DFT results

HSE06 hybrid DFT predicts that 3C-SiC in F-43m (+2.4% uniaxial strain along [110]) has a calculated bandgap of 2.27 eV. As measured, unstrained SiC (3C, F-43m) has a band gap of 2.36 eV (approximate).